r2SCAN meta-GGA predicts that monoclinic C6Ta5Zr (space group C2/m, No. 12) has a shear modulus G of 223 GPa and an E-modulus of 543 GPa.

GGA-PBEsol gives orthorhombic Pd2SiY (space group Pnma, No. 62) a shear modulus G of 56 GPa and an E-modulus of 149 GPa.

r2SCAN+D4 gives rhombohedral Sb4Te7 (space group R-3m, No. 166) a shear modulus G of 11 GPa and an E-modulus of 28 GPa.

r2SCAN+U+rVV10 predicts that NiReSbO7 (space group P-3) has a shear modulus G of 37 GPa and an E-modulus of 92 GPa.

r2SCAN+rVV10 gives hexagonal Cu3Hf5In3Pt2Sn2 (space group P6_3mc, No. 186) a shear modulus G of 66 GPa and an E-modulus of 168 GPa.

r2SCAN+U+rVV10 predicts that monoclinic Cu2O9Si4 (space group P2_1/c, No. 14) has a shear modulus G of 27 GPa and an E-modulus of 60 GPa.

r2SCAN+rVV10 predicts that tetragonal Cd3PdSr4 (space group P4/mmm, No. 123) has a shear modulus G of 16 GPa and an E-modulus of 41 GPa.

r2SCAN meta-GGA predicts that orthorhombic thulium hafnate (Tm2Hf2O7) (space group Ama2, No. 40) has a shear modulus G of 99 GPa and an E-modulus of 250 GPa.